DFT results

baddeleyite-type hafnium(IV) oxide, copper–tin defect pair (Cu_{i}–Sn_{Hf}), charge +3, atom: O with 1 Cu at 1.83 Å, 2 Hf at 2.18 to 2.20 Å and 1 Sn at 2.29 Å, 1.8 Å from the defect; r2SCAN ΔSCF (remark: such values missed their lab check); O 1s initial-state CLS vs. the equivalent site in defect-free bulk 2.02 eV
α-cristobalite SiO2(101) surface with 4.9 single silanol groups per nm², surface O atom (bonded to Si, and to Sb of the adsorbate; 0.4 Å below the adsorbate-free surface's top heavy atom) beside the adsorbed product of the step O-Sb(OEt)2* + Se(SiMe3)2 → O-Sb(OEt)(Se(SiMe3))* + SiMe3(OEt) (earlier: Sb(OEt)3 binds at O-H and loses OEt as EtOH), areal coverage of 0.61 per square nanometer; r2SCAN ΔSCF on r2SCAN+rVV10 geometries (remark: its lab check passed, but had no case like this; the product may have lower forms); initial-state part of BE(O 1s) − BE(substrate O 1s) -0.34 eV
germanium (100) surface in the 2×1 reconstruction with one hydrogen atom bonded to each dimer atom, O atom (in HO3Ru; bonded to Ru, and to Ge of the surface) of reacted RuO4 (split into GeHO3Ru (with GeH from the slab, on Ge) and O (on Ge)), areal coverage of 0.78 per square nanometer; r2SCAN ΔSCF on r2SCAN+rVV10 geometries (remark: not checked against measurements; other products may be lower); O 1s CLS in the initial-state approximation, relative to O bonded to Ru in isolated RuO4 molecules -2.88 eV
hydroxyl-covered hexagonal La2O3(0001) bearing 10.0 OH groups per square nanometer, surface O atom (bonded to H and 3 La; donating an H bond to O; 0.8 Å below the adsorbate-free surface's top heavy atom) beside reacted HCOOH (split into CHO2 (on La) and H (on O)), areal coverage of 0.83 per square nanometer; r2SCAN ΔSCF on r2SCAN+rVV10 geometries (remark: its lab check passed, but had no case like this; one of several forms of this termination; the surface is metastable, as it has a lower form; the substrate's O line converged slowly; other products may be lower); initial-state part of BE(O 1s) − BE(substrate O 1s) 0.66 eV
bilayer of a-Al2O3 on top of a-InGaZn4O7, O atom (bonded to 1 H at 0.97 Å, 2 Al at 1.90 to 1.92 Å and 1 Zn at 2.22 Å; bonded to the added H; 0.4 Å into the amorphous Al2O3 from the interface) at N on O's site with added H (charge +5; spin moment 1 μB; 1.1 Å into the amorphous InGaZn4O7 from the interface) in a stack; PBEsol ΔSCF on HSE06 geometries (remark: atoms' shifts narrowly missed their lab check; one small model of the interface; includes a wider rearrangement of the stack; atoms move off their sites); contribution of initial-state effects to the oxygen 1s XPS shift compared with the same atom without the defect 1.82 eV; final-state contribution to the O 1s core-level shift relative to the same atom without the defect 0.66 eV
bilayer of a-ZrO2 on top of a-Al2O3, O atom (bonded to 3 Zr at 2.02 to 2.12 Å; 2.7 Å from the defect's centre; 4.3 Å into the amorphous ZrO2 from the interface) at an O vacancy (charge +1; spin moment 1 μB; 5.6 Å into the amorphous ZrO2 from the interface) in a stack; PBEsol ΔSCF on HSE06 geometries (remark: atoms' shifts narrowly missed their lab check; one small model of the interface; includes a wider rearrangement of the stack); contribution of initial-state effects to the oxygen 1s XPS shift compared with the same atom without the defect 0.21 eV; final-state contribution to the O 1s core-level shift relative to the same atom without the defect -0.09 eV
clean (0001)-oriented α-Al2O3 surface, O atom (bonded to C; one of 3 alike) of intact adsorbed dicobalt hexacarbonyl tert-butylacetylene, areal coverage of 0.73 per square nanometer; r2SCAN ΔSCF on r2SCAN+rVV10 geometries (remark: its lab check passed, but had no case like this; a bond of the surface opens); initial-state part of BE(O 1s) − BE(substrate O 1s) 4.25 eV